Relaxed structures from a DFT study of these cases:
- an O vacancy with added 2 H near the interface of amorphous HfO2 on amorphous SiO2 (model 2)
- an O vacancy near the interface of amorphous HfO2 on amorphous SiO2 (model 2)

They can include metastable forms and reference structures, such as a clean host or a free molecule. Learned potentials proposed many of the starting structures, and made any amorphous part.

A periodic cell (H2Hf40O149Si35, charge +1, net moment 1 μB), relaxed in r2SCAN:
226
Lattice="11 0 0 0 11 0 0 0 24.807" pbc="T T T"
O 3.112 1.68 0.029
Hf 7.7 1.777 0.327
O 4.938 9.393 0.446
O 7.236 8.062 0.492
O 2.406 9.894 0.458
Hf 1.393 0.737 0.683
O 0.725 7.665 0.727
O 8.694 3.349 1.066
Hf 6.641 4.534 1.095
O 5.314 6.18 1.164
Hf 8.615 9.286 1.298
O 4.544 3.847 1.46
Hf 10.516 4.207 1.491
Hf 4.503 1.867 1.64
O 0.27 2.22 1.649
Hf 3.361 5.549 1.644
O 8.226 0.231 1.732
Hf 5.387 8.053 1.838
O 6.514 2.244 2.041
O 3.357 7.76 1.979
O 1.539 4.499 2.176
Hf 1.532 8.703 2.164
O 0.634 10.666 2.244
O 9.88 8.533 2.526
O 2.723 1.261 2.603
O 7.374 5.283 2.697
O 5.081 0.307 2.913
O 6.806 9.239 2.86
O 10.234 5.503 3.01
Hf 7.043 0.392 3.355
Hf 0.643 1.391 3.539
O 1.134 7.267 3.625
O 3.238 5.669 3.69
O 5.399 7.209 3.936
Hf 1.236 5.183 4.032
Hf 10.085 7.313 4.045
O 2.261 9.657 4.168
Hf 3.587 0.208 4.317
O 10.971 3.202 4.378
Hf 7.158 5.551 4.58
O 7.541 1.797 4.712
O 10.178 0.763 4.797
O 8.221 7.318 4.853
O 7.865 10.167 4.932
O 5.48 4.45 5.033
Hf 6.444 8.63 5.016
O 1.956 1.341 5.059
O 4.435 1.913 5.075
O 10.689 8.894 5.292
O 4.939 10.005 5.269
O 8.101 4.095 5.436
Hf 4.225 6.033 5.424
O 10.94 5.982 5.52
Hf 9.415 2.595 5.653
O 2.383 4.549 5.676
Hf 6.152 2.69 5.959
Hf 1.632 8.972 5.952
Hf 9.445 10.37 6.144
Hf 2.877 2.747 6.235
O 6.233 6.691 6.177
O 3.013 7.503 6.226
O 2.789 10.424 6.858
O 6.349 8.97 7.05
O 6.022 0.929 7.057
O 8.895 1.089 7.139
O 4.513 3.151 7.277
O 10 3.792 7.253
Hf 0.052 5.572 7.407
O 0.299 10.127 7.489
Hf 4.845 10.27 7.519
O 4.347 5.704 7.648
O 8.923 8.924 7.571
O 1.799 2.194 7.803
O 7.145 3.275 7.759
Hf 7.454 7.384 7.76
O 0.963 7.528 7.778
O 9.359 6.427 8.107
O 1.792 5.03 8.293
Hf 2.947 6.869 8.355
Hf 1.696 0.218 8.634
Hf 7.274 1.257 8.721
Hf 5.293 4.175 8.818
O 3.92 8.644 8.778
Hf 10.491 8.593 8.78
Hf 8.703 4.264 8.869
O 6.999 5.559 8.859
O 3.604 0.556 9.06
O 6.028 10.638 9.14
Hf 1.458 3.407 9.522
O 7.069 8.128 9.51
O 10.659 4.575 9.602
O 5.861 2.396 9.722
O 8.793 2.467 9.749
O 0.49 1.538 9.778
O 3.482 3.489 9.98
O 1.64 9.572 10.008
O 10.204 9.999 10.221
O 8.011 0.137 10.367
O 2.848 6.783 10.422
O 5.089 5.403 10.461
O 10.673 7.449 10.491
Hf 9.821 0.93 10.843
Hf 4.402 1.4 10.786
Hf 3.436 8.759 10.821
Hf 6.513 9.677 10.827
O 8.58 5.347 10.884
Hf 6.674 6.582 10.906
O 4.55 10.384 11.239
O 1.46 4.478 11.324
O 5.263 8.015 11.3
Hf 10.744 5.59 11.46
H 8.272 4.756 11.607
Hf 3.45 5.019 11.626
O 2.654 1.674 11.756
O 7.864 8.113 11.809
Hf 0.253 9.054 11.788
H 10.105 2.907 11.863
O 5.96 1.263 12.114
O 0.385 0.337 12.239
O 2.176 9.074 12.624
O 8.638 1.369 12.703
O 4.782 3.907 12.7
O 7.538 3.606 12.751
O 6.496 5.912 12.772
O 0.453 7.118 12.803
Si 1.636 1.181 12.904
O 7.218 10.164 12.917
Si 9.024 3.001 12.963
Si 7.108 0.801 13.074
O 9.772 9.37 13.059
Si 8.263 8.866 13.164
Si 6.183 4.438 13.306
O 2.831 6.006 13.28
O 1.128 2.443 13.783
O 0.428 4.944 13.775
Si 1.385 6.289 13.891
O 2.422 0.258 13.982
Si 2.365 9.669 14.161
O 9.703 3.117 14.425
O 7.917 8.109 14.523
O 6.889 1.157 14.614
Si 0.272 3.534 14.579
O 3.73 9.033 14.69
O 6.26 4.311 14.912
O 1.124 9.334 15.165
O 1.379 6.829 15.417
O 8.4 5.747 15.646
O 5.951 9.94 15.738
Si 8.515 7.369 15.835
Si 6.096 0.531 15.871
O 4.605 1.159 16.001
O 10.032 7.853 15.979
Si 4.646 9.017 16.01
O 0.71 3.829 16.085
Si 7.218 4.731 16.143
Si 0.613 8.1 16.112
O 5.14 7.521 16.287
O 7.769 3.398 16.865
O 2.657 2.487 17.083
O 7.622 7.754 17.135
O 6.936 0.923 17.19
O 6.348 5.473 17.284
O 3.797 9.544 17.274
Si 4.106 1.878 17.377
Si 6.174 7.054 17.445
Si 1.358 3.342 17.483
O 0.898 8.318 17.688
Si 6.87 2.43 17.801
O 5.301 2.895 17.796
O 0.176 2.546 18.273
O 1.875 4.518 18.485
O 3.969 0.814 18.585
Si 3.614 10.255 18.719
O 5.58 7.404 18.875
Si 0.83 9.102 19.127
O 2.1 10.077 19.192
O 7.448 2.374 19.279
O 10.552 10.09 19.276
O 9.608 4.3 19.57
Si 10.594 3.002 19.724
O 4.575 9.617 19.833
Si 2.048 4.413 20.11
Si 5.221 8.203 20.22
O 8.148 10.915 20.162
Si 8.147 1.501 20.43
O 0.822 8.116 20.411
O 9.735 1.867 20.464
O 3.506 3.869 20.539
O 7.849 6.198 20.506
O 9.047 8.464 20.478
Si 9.462 10.009 20.472
O 0.89 3.386 20.626
Si 9.066 5.174 20.828
O 1.842 5.835 20.796
O 4.26 7.293 21.137
O 6.55 8.491 21.063
Si 7.908 7.653 21.239
O 10.287 6.082 21.307
Si 0.707 6.82 21.375
O 5.946 4.132 21.626
O 7.35 1.902 21.774
Si 4.365 3.962 21.906
O 10.025 10.379 21.939
O 8.551 4.203 22.02
Si 7.187 3.41 22.372
O 4.205 2.49 22.632
O 3.915 5.288 22.748
Si 4.297 6.89 22.708
O 8.229 7.54 22.829
O 0.923 7.097 22.945
O 3.869 10.757 23.216
O 5.776 6.993 23.324
O 3.462 8.085 23.468
Si 9.973 10.834 23.482
Si 4.225 1.271 23.677
O 8.817 0.921 23.803
O 0.387 0.512 23.867
O 6.874 3.267 23.96
Si 7.232 7.037 24
Si 3.668 9.485 24.275
Si 0.956 6.481 24.456
O 9.646 9.61 24.505
O 7.648 5.639 24.619
O 5.518 1.216 24.7
O 10.867 5.288 24.723
O 2.412 5.852 24.783

A periodic cell (H2Hf40O149Si35, charge +1, net moment 1 μB), relaxed in r2SCAN:
226
Lattice="11 0 0 0 11 0 0 0 24.807" pbc="T T T"
O 3.122 1.665 0.003
Hf 7.713 1.763 0.298
O 4.957 9.385 0.431
O 2.422 9.883 0.443
O 7.248 8.043 0.476
Hf 1.403 0.723 0.659
O 0.741 7.654 0.7
O 8.712 3.33 1.037
Hf 6.653 4.514 1.071
O 5.329 6.162 1.142
Hf 8.629 9.271 1.272
O 4.553 3.832 1.431
Hf 10.529 4.194 1.462
Hf 4.517 1.854 1.61
O 0.285 2.208 1.625
Hf 3.374 5.535 1.619
O 8.235 0.216 1.705
Hf 5.402 8.036 1.816
O 6.527 2.238 2.009
O 3.371 7.744 1.952
O 1.552 4.485 2.15
Hf 1.547 8.689 2.143
O 0.651 10.653 2.225
O 9.891 8.518 2.504
O 2.74 1.254 2.581
O 7.395 5.261 2.669
O 6.817 9.223 2.837
O 5.097 0.299 2.887
O 10.248 5.486 2.983
Hf 7.057 0.378 3.332
Hf 0.664 1.386 3.516
O 1.149 7.253 3.606
O 3.253 5.655 3.663
O 5.417 7.184 3.907
Hf 1.253 5.162 4.009
Hf 10.099 7.293 4.022
O 2.285 9.636 4.142
Hf 3.605 0.193 4.29
O 10.998 3.193 4.366
Hf 7.173 5.523 4.552
O 7.552 1.778 4.693
O 10.188 0.759 4.756
O 8.235 7.294 4.835
O 7.871 10.148 4.905
O 1.974 1.318 5.041
O 5.495 4.414 4.998
Hf 6.452 8.605 4.991
O 4.455 1.882 5.073
O 4.954 9.988 5.244
O 10.704 8.874 5.274
O 8.103 4.071 5.426
Hf 4.244 5.995 5.398
O 10.955 5.956 5.49
Hf 9.432 2.588 5.64
O 2.417 4.523 5.645
Hf 1.656 8.939 5.922
Hf 6.176 2.671 5.956
O 6.245 6.647 6.143
Hf 9.457 10.366 6.095
Hf 2.901 2.721 6.222
O 3.054 7.479 6.2
O 2.798 10.381 6.852
O 6.047 0.896 7.04
O 6.332 8.912 7.028
O 8.921 1.075 7.113
O 9.997 3.785 7.234
O 4.535 3.132 7.268
Hf 0.069 5.542 7.382
O 8.885 8.95 7.514
O 0.314 10.096 7.471
Hf 4.86 10.241 7.497
O 4.389 5.681 7.649
Hf 7.469 7.341 7.721
O 0.998 7.518 7.726
O 1.825 2.16 7.789
O 7.166 3.232 7.767
O 9.422 6.509 8.061
O 1.83 5.013 8.245
Hf 2.98 6.849 8.322
Hf 1.725 0.182 8.63
Hf 7.292 1.216 8.698
Hf 10.47 8.552 8.664
Hf 5.332 4.146 8.816
O 7.043 5.511 8.826
O 3.945 8.62 8.777
Hf 8.733 4.226 8.937
O 3.639 0.53 9.028
O 6.07 10.577 9.103
Hf 1.492 3.397 9.493
O 10.707 4.587 9.502
O 7.132 8.039 9.494
O 5.877 2.342 9.712
O 0.51 1.528 9.77
O 8.839 2.406 9.755
O 3.494 3.476 9.976
O 1.728 9.605 10.059
O 10.253 9.966 10.138
O 8.038 0.077 10.341
O 2.899 6.742 10.389
O 10.799 7.443 10.392
O 5.171 5.325 10.496
Hf 9.847 0.848 10.792
Hf 4.426 1.341 10.768
O 8.7 5.333 10.811
Hf 3.511 8.697 10.826
Hf 6.558 9.576 10.771
Hf 6.822 6.449 10.92
O 4.614 10.333 11.21
O 1.42 4.5 11.267
Hf 10.665 5.66 11.312
O 5.337 7.94 11.276
Hf 3.444 5.003 11.597
O 2.689 1.642 11.75
Hf 0.321 9.046 11.727
O 7.953 8.051 11.783
H 9.81 3.363 12.029
O 5.947 1.262 12.132
O 0.393 0.34 12.197
O 2.206 9.047 12.632
O 8.652 1.333 12.667
O 0.406 7.126 12.748
O 4.722 3.962 12.778
O 6.561 5.886 12.81
O 7.234 10.116 12.848
Si 1.644 1.171 12.88
Si 7.104 0.744 13.044
O 7.406 3.496 13.036
H 9.044 5.811 12.982
O 9.81 9.406 12.978
Si 8.87 2.924 13.107
Si 8.321 8.852 13.118
O 2.763 5.985 13.236
Si 6.115 4.471 13.41
O 1.083 2.445 13.71
O 0.324 4.937 13.719
Si 1.314 6.27 13.831
O 2.393 0.247 13.982
Si 2.368 9.655 14.166
O 9.676 3.091 14.485
Si 0.249 3.529 14.542
O 7.97 8.133 14.496
O 6.944 1.054 14.602
O 3.732 9.032 14.714
O 6.099 4.465 15.028
O 1.127 9.317 15.167
O 1.329 6.801 15.363
O 8.357 5.769 15.65
Si 8.51 7.39 15.83
O 5.964 9.893 15.762
Si 6.118 0.484 15.865
O 4.629 1.126 15.969
O 0.755 3.841 16.021
O 10.028 7.853 16.001
Si 4.65 8.983 16.031
Si 0.613 8.075 16.1
Si 7.17 4.776 16.193
O 5.142 7.483 16.305
O 7.735 3.398 16.815
O 2.655 2.454 17.028
O 7.619 7.803 17.121
O 6.946 0.913 17.179
Si 4.107 1.857 17.334
O 3.821 9.511 17.307
Si 1.377 3.342 17.428
O 6.413 5.503 17.42
Si 6.192 7.087 17.481
O 0.927 8.284 17.674
Si 6.86 2.426 17.771
O 5.291 2.886 17.755
O 0.168 2.577 18.207
O 1.915 4.505 18.434
O 3.97 0.811 18.556
Si 3.613 10.257 18.73
O 5.598 7.498 18.888
Si 0.835 9.088 19.102
O 7.44 2.385 19.249
O 2.09 10.083 19.172
O 10.547 10.068 19.233
O 9.598 4.316 19.53
Si 10.59 3.02 19.666
O 4.553 9.659 19.886
Si 2.061 4.408 20.064
O 8.156 10.919 20.119
Si 5.222 8.25 20.251
Si 8.153 1.505 20.387
O 9.741 1.874 20.4
O 0.826 8.117 20.396
Si 9.464 10.007 20.437
O 3.511 3.857 20.512
O 7.841 6.21 20.496
O 9.039 8.466 20.461
O 0.89 3.391 20.566
O 1.849 5.832 20.743
Si 9.062 5.182 20.798
O 4.271 7.298 21.133
O 6.553 8.519 21.099
Si 7.906 7.662 21.237
O 10.293 6.08 21.274
Si 0.717 6.809 21.344
O 5.95 4.119 21.6
O 7.369 1.897 21.741
Si 4.37 3.947 21.879
O 10.033 10.385 21.901
O 8.556 4.203 21.986
Si 7.197 3.402 22.342
O 4.21 2.473 22.602
O 3.919 5.273 22.72
Si 4.308 6.873 22.699
O 8.245 7.528 22.82
O 0.943 7.075 22.915
O 3.881 10.739 23.195
O 5.791 6.962 23.309
O 3.479 8.066 23.466
Si 9.983 10.822 23.451
Si 4.234 1.256 23.65
O 0.399 0.492 23.843
O 8.831 0.911 23.774
O 6.888 3.254 23.931
Si 7.247 7.016 23.986
Si 3.685 9.472 24.261
Si 0.971 6.467 24.43
O 9.652 9.596 24.472
O 7.67 5.62 24.603
O 5.53 1.205 24.669
O 10.88 5.276 24.696
O 2.425 5.836 24.757

A periodic cell (H2Hf40O149Si35, charge -1, net moment 1 μB), relaxed in r2SCAN:
226
Lattice="11 0 0 0 11 0 0 0 24.807" pbc="T T T"
Hf 7.724 1.754 0.327
O 4.973 9.353 0.429
O 2.435 9.894 0.449
O 7.278 8 0.497
Hf 1.4 0.732 0.678
O 0.741 7.682 0.69
O 8.734 3.314 1.005
Hf 6.594 4.487 1.048
O 5.31 6.17 1.138
Hf 8.606 9.265 1.343
O 4.494 3.848 1.384
Hf 10.529 4.201 1.459
Hf 4.497 1.868 1.602
O 0.282 2.214 1.623
Hf 3.35 5.56 1.62
O 8.227 0.24 1.741
Hf 5.409 8.026 1.86
O 6.491 2.322 1.957
O 3.369 7.761 1.96
O 1.546 4.496 2.133
Hf 1.529 8.701 2.165
O 0.649 10.667 2.227
O 9.963 8.558 2.502
O 2.731 1.267 2.563
O 7.363 5.203 2.623
O 6.867 9.225 2.801
O 5.095 0.317 2.865
O 10.242 5.484 2.966
Hf 7.038 0.334 3.378
Hf 0.646 1.39 3.536
O 1.155 7.24 3.569
O 3.246 5.651 3.657
O 5.41 7.183 3.915
Hf 1.249 5.162 4.009
Hf 10.101 7.295 4.018
O 2.256 9.647 4.155
Hf 3.612 0.191 4.296
O 10.99 3.204 4.349
Hf 7.133 5.526 4.503
O 8.211 7.255 4.596
O 7.521 1.781 4.675
O 10.174 0.766 4.765
O 7.86 10.159 4.926
O 1.964 1.321 5.035
O 5.451 4.412 4.982
O 4.432 1.897 5.064
Hf 6.489 8.581 5.099
O 4.973 10.064 5.247
O 10.664 8.868 5.307
O 8.065 4.069 5.386
Hf 4.246 6.027 5.399
O 10.962 5.982 5.478
Hf 9.407 2.606 5.635
O 2.393 4.523 5.635
Hf 6.154 2.695 5.945
Hf 1.624 8.97 5.958
O 6.268 6.639 6.117
Hf 9.43 10.372 6.143
Hf 2.877 2.731 6.226
O 3.011 7.501 6.182
O 2.758 10.41 6.864
O 6.048 0.93 7.046
O 8.903 1.128 7.092
O 6.124 8.903 7.137
O 9.965 3.851 7.191
O 4.509 3.153 7.26
Hf 0.043 5.599 7.388
O 0.281 10.135 7.49
Hf 4.804 10.324 7.525
O 4.357 5.721 7.61
O 8.841 9.092 7.649
O 7.129 3.286 7.743
Hf 7.434 7.444 7.712
O 0.975 7.571 7.744
O 1.771 2.192 7.778
O 9.41 6.597 8.036
O 1.802 5.055 8.231
Hf 2.95 6.887 8.315
Hf 1.665 0.214 8.665
Hf 7.271 1.275 8.716
Hf 10.439 8.596 8.737
Hf 5.309 4.205 8.793
O 6.985 5.58 8.777
O 3.871 8.661 8.794
Hf 8.683 4.296 8.891
O 3.578 0.585 9.033
O 5.985 10.69 9.176
Hf 1.458 3.44 9.489
O 10.674 4.619 9.476
O 7.109 8.138 9.536
O 5.852 2.416 9.704
O 8.804 2.464 9.702
O 0.497 1.568 9.789
O 3.46 3.527 9.951
O 1.676 9.618 10.067
O 10.224 10.002 10.214
O 8.039 0.133 10.323
O 2.871 6.753 10.371
O 10.731 7.451 10.442
O 5.143 5.383 10.47
O 8.636 5.395 10.693
Hf 9.815 0.949 10.844
Hf 4.419 1.365 10.755
Hf 3.473 8.707 10.828
Hf 6.521 9.656 10.822
Hf 6.803 6.514 10.891
O 4.525 10.363 11.242
O 1.388 4.527 11.271
Hf 10.574 5.608 11.342
O 5.308 7.997 11.299
Hf 3.432 5.026 11.578
O 2.696 1.687 11.758
H 10.07 3.017 11.802
O 7.919 8.098 11.83
Hf 0.27 9.039 11.757
O 5.982 1.227 12.056
O 0.42 0.339 12.221
O 8.691 1.444 12.633
O 2.162 8.982 12.643
O 4.731 3.958 12.725
H 9.374 4.761 12.809
O 6.563 5.889 12.77
O 0.341 7.045 12.791
Si 1.679 1.156 12.891
Si 9.008 3.201 12.933
O 7.403 3.444 12.903
O 7.293 10.209 12.876
Si 7.178 0.872 13.009
O 9.823 9.388 13.068
O 2.809 6.07 13.199
Si 8.308 8.9 13.153
Si 6.156 4.446 13.317
O 1.194 2.364 13.85
Si 1.358 6.261 13.834
O 2.492 0.198 13.927
O 0.539 4.859 13.858
Si 2.376 9.623 14.146
O 9.742 3.056 14.391
O 7.942 8.174 14.535
O 6.901 1.146 14.566
Si 0.297 3.455 14.6
O 3.726 8.974 14.705
O 6.163 4.412 14.948
O 1.138 9.357 15.182
O 1.386 6.844 15.361
O 8.38 5.772 15.628
O 5.955 9.922 15.704
Si 6.12 0.514 15.812
Si 8.523 7.391 15.821
O 4.631 1.146 15.99
O 10.045 7.85 15.995
Si 4.669 8.984 15.997
O 0.668 3.708 16.143
Si 7.199 4.753 16.126
Si 0.629 8.092 16.083
O 5.179 7.494 16.287
O 7.775 3.396 16.794
O 6.974 0.899 17.131
O 2.703 2.471 17.114
O 7.645 7.77 17.142
O 6.406 5.47 17.344
O 3.846 9.507 17.285
Si 4.152 1.852 17.375
Si 1.371 3.273 17.513
Si 6.21 7.052 17.457
Si 6.924 2.404 17.744
O 0.93 8.294 17.667
O 5.353 2.86 17.8
O 0.241 2.443 18.347
O 1.859 4.476 18.506
O 4.015 0.784 18.581
Si 3.646 10.229 18.717
O 5.591 7.409 18.874
Si 0.857 9.077 19.1
O 7.554 2.335 19.203
O 2.124 10.059 19.173
O 10.578 10.062 19.269
O 9.656 4.25 19.569
Si 10.634 2.95 19.766
O 4.587 9.604 19.857
Si 2.061 4.388 20.126
O 8.18 10.881 20.136
Si 5.239 8.188 20.23
Si 8.178 1.467 20.399
O 0.848 8.086 20.379
O 9.764 1.829 20.512
O 3.529 3.855 20.531
O 7.877 6.163 20.489
O 9.069 8.426 20.46
Si 9.488 9.971 20.467
O 0.916 3.363 20.678
Si 9.092 5.135 20.812
O 1.866 5.815 20.803
O 4.279 7.27 21.136
O 6.581 8.464 21.055
Si 7.934 7.616 21.232
O 10.311 6.051 21.283
Si 0.723 6.805 21.36
O 5.97 4.117 21.597
O 7.33 1.877 21.704
Si 4.394 3.939 21.897
O 10.037 10.329 21.938
O 8.573 4.156 21.993
Si 7.201 3.371 22.343
O 4.234 2.457 22.598
O 3.953 5.264 22.744
Si 4.316 6.874 22.714
O 8.254 7.499 22.816
O 0.92 7.111 22.92
O 3.888 10.723 23.194
O 5.798 7.004 23.306
O 3.472 8.068 23.458
Si 9.956 10.811 23.481
O 8.806 0.915 23.745
Si 4.237 1.239 23.654
O 0.374 0.477 23.869
O 6.876 3.209 23.917
Si 7.253 7.002 23.995
Si 3.693 9.463 24.278
Si 0.958 6.49 24.436
O 9.592 9.607 24.506
O 7.629 5.573 24.552
O 5.518 1.179 24.678
O 10.866 5.3 24.689
O 2.413 5.855 24.74
O 3.11 1.668 24.786

A periodic cell (H2Hf40O149Si35, charge +2), relaxed in r2SCAN:
226
Lattice="11 0 0 0 11 0 0 0 24.807" pbc="T T T"
O 3.106 1.675 0.044
Hf 7.691 1.744 0.319
O 7.241 8.06 0.463
O 4.951 9.405 0.453
O 2.411 9.883 0.471
Hf 1.386 0.713 0.672
O 0.742 7.625 0.702
O 8.689 3.322 1.044
Hf 6.663 4.531 1.047
O 5.329 6.161 1.125
Hf 8.653 9.253 1.256
O 4.585 3.815 1.453
Hf 10.529 4.157 1.459
O 0.268 2.175 1.648
Hf 3.382 5.51 1.621
O 8.239 0.181 1.705
Hf 4.508 1.832 1.655
Hf 5.392 8.03 1.813
O 3.367 7.723 1.959
O 6.527 2.15 2.06
O 1.559 4.452 2.146
Hf 1.538 8.664 2.142
O 0.633 10.625 2.234
O 9.897 8.482 2.5
O 2.727 1.224 2.62
O 7.396 5.24 2.671
O 6.813 9.184 2.848
O 5.071 0.236 2.906
O 10.252 5.449 2.976
Hf 7.041 0.334 3.325
Hf 0.662 1.334 3.539
O 1.151 7.22 3.611
O 3.256 5.621 3.669
O 5.412 7.143 3.917
Hf 1.252 5.134 3.999
Hf 10.098 7.253 4.014
O 2.28 9.601 4.151
Hf 3.607 0.148 4.331
O 10.97 3.133 4.361
Hf 7.181 5.465 4.559
O 7.536 1.702 4.72
O 10.214 0.685 4.822
O 8.24 7.237 4.848
O 7.899 10.086 4.896
O 5.487 4.377 4.994
Hf 6.484 8.548 4.975
O 1.971 1.283 5.072
O 4.454 1.865 5.058
O 10.711 8.819 5.278
O 4.987 9.938 5.272
O 8.091 3.999 5.443
Hf 4.245 5.969 5.399
O 10.942 5.908 5.475
Hf 9.438 2.51 5.65
O 2.392 4.515 5.66
Hf 6.17 2.644 5.938
Hf 1.653 8.901 5.915
Hf 9.445 10.274 6.12
Hf 2.902 2.712 6.206
O 6.248 6.581 6.157
O 3.035 7.435 6.225
O 2.866 10.358 6.818
O 6.431 8.862 7.012
O 6.001 0.871 7.069
O 8.862 0.96 7.143
O 10.072 3.636 7.226
O 4.53 3.097 7.267
Hf 0.068 5.458 7.354
O 0.365 10.114 7.433
Hf 4.934 10.16 7.482
O 9.015 8.794 7.598
O 4.374 5.64 7.678
Hf 7.497 7.235 7.716
O 1.882 2.145 7.805
O 7.143 3.164 7.768
O 0.947 7.445 7.76
O 9.26 6.146 7.934
O 1.832 4.952 8.281
Hf 2.947 6.79 8.33
Hf 1.818 0.186 8.535
Hf 7.277 1.191 8.67
Hf 5.284 4.08 8.844
O 3.933 8.597 8.766
Hf 10.618 8.691 8.788
Hf 8.7 4.218 8.878
O 6.969 5.404 8.876
O 3.689 0.459 9.105
O 6.263 10.427 9.062
Hf 1.447 3.359 9.547
O 10.685 4.58 9.473
O 7.114 7.867 9.517
O 0.586 1.425 9.721
O 5.845 2.264 9.738
O 8.842 2.324 9.653
O 1.574 9.506 9.942
O 3.458 3.397 10.053
O 10.094 10.019 10.266
O 2.861 6.752 10.412
O 10.692 7.422 10.418
O 5.117 5.246 10.543
O 7.827 0.254 10.749
Hf 6.471 9.349 10.749
Hf 9.968 1.086 10.844
Hf 3.416 8.715 10.774
Hf 4.371 1.357 10.854
O 8.649 5.217 10.865
Hf 6.793 6.309 10.959
O 4.633 10.312 11.21
O 1.413 4.542 11.258
Hf 10.601 5.579 11.273
O 5.223 7.859 11.252
H 10.535 2.781 11.614
Hf 3.382 5.013 11.648
O 7.845 7.998 11.842
Hf 0.166 9.039 11.81
O 2.634 1.65 11.875
O 0.395 0.234 12.245
Si 7.256 0.621 12.233
O 5.889 1.387 12.273
O 2.13 8.998 12.604
O 8.625 1.422 12.78
O 0.226 7.036 12.794
O 4.616 3.977 12.899
O 6.463 5.862 12.86
O 7.119 10.112 12.87
Si 1.591 1.095 12.962
O 9.689 9.358 13.085
Si 8.183 8.837 13.173
O 2.578 5.884 13.309
O 7.335 3.575 13.492
Si 5.965 4.529 13.576
O 0.091 4.797 13.721
O 0.893 2.258 13.886
Si 1.115 6.164 13.864
O 2.375 0.169 14.034
Si 8.105 2.33 14.036
Si 2.37 9.566 14.148
Si 0.161 3.446 14.604
O 7.805 8.143 14.558
O 3.773 8.993 14.661
O 7.241 1.252 14.832
O 9.494 2.875 14.914
O 5.845 4.678 15.195
O 1.156 9.183 15.159
O 1.117 6.652 15.41
O 8.253 5.814 15.722
O 5.981 10.041 15.656
H 9.146 3.153 15.814
Si 6.182 0.606 15.896
O 4.721 1.316 15.911
Si 8.43 7.447 15.878
O 9.944 7.929 15.977
Si 4.711 9.061 15.967
O 0.628 3.853 16.066
Si 0.54 8.011 16.115
Si 7.014 4.901 16.277
O 5.229 7.58 16.304
O 7.646 3.45 16.761
O 2.656 2.564 16.928
O 7.622 7.87 17.221
O 3.89 9.611 17.238
O 6.892 0.957 17.309
Si 4.099 1.961 17.285
Si 1.368 3.38 17.443
O 6.384 5.589 17.58
Si 6.178 7.187 17.566
O 0.857 8.229 17.685
Si 6.815 2.49 17.846
O 5.264 2.977 17.816
O 0.179 2.596 18.238
O 1.917 4.535 18.437
O 3.893 0.891 18.47
Si 3.607 10.322 18.669
O 5.502 7.608 18.919
Si 0.816 9.091 19.088
O 2.086 10.068 19.068
O 10.549 10.098 19.221
O 7.494 2.506 19.271
O 9.613 4.359 19.534
Si 10.604 3.066 19.701
O 4.539 9.792 19.869
Si 2.073 4.452 20.072
O 8.167 10.99 20.08
Si 5.172 8.375 20.287
Si 8.173 1.563 20.405
O 9.759 1.925 20.439
O 0.82 8.168 20.418
O 9.004 8.516 20.429
Si 9.456 10.049 20.419
O 3.518 3.891 20.515
O 7.824 6.257 20.482
O 0.907 3.438 20.587
O 1.849 5.886 20.718
Si 9.05 5.233 20.796
O 6.533 8.591 21.1
O 4.212 7.433 21.164
Si 7.879 7.714 21.221
O 10.281 6.132 21.263
Si 0.714 6.845 21.348
O 5.94 4.142 21.626
O 7.368 1.931 21.747
Si 4.358 3.98 21.897
O 10.011 10.416 21.89
O 8.542 4.246 21.978
Si 7.196 3.434 22.361
O 4.179 2.515 22.637
O 3.901 5.328 22.695
Si 4.284 6.927 22.706
O 8.229 7.567 22.799
O 0.951 7.061 22.923
O 3.863 10.765 23.223
O 5.779 7.003 23.289
Si 9.976 10.829 23.449
O 3.455 8.083 23.517
Si 4.211 1.287 23.678
O 0.389 0.504 23.846
O 8.808 0.897 23.789
O 6.891 3.26 23.946
Si 7.235 7.047 23.966
Si 3.676 9.495 24.289
Si 0.975 6.438 24.433
O 9.672 9.584 24.457
O 7.658 5.645 24.573
O 5.513 1.228 24.688
O 10.885 5.245 24.694
O 2.43 5.806 24.763
